DFT results

* W(110) (clean surface), HfCl4 adsorbed on a full inhibitor layer of trimethylamine (bound by NMe3 → C3H8N* + ½ H2; 3.4 per nm²), less one molecule per cell,, 1.48 nm² cell: optB88-vdW//r2SCAN+rVV10 (remark: not checked against measurements) adsorption energy of the intact molecule, negative when bound -0.66 eV